Computed values

the niobium molybdenum oxide Nb2MoO6 [No. 13] was studied in r2SCAN+U, where its electron mass (at 17° from the normal to the ab plane) equals 1.2 m_e, its electron mass (at 17° from a) equals 2.1 m_e and its electron mass (along b) equals 7.8 m_e.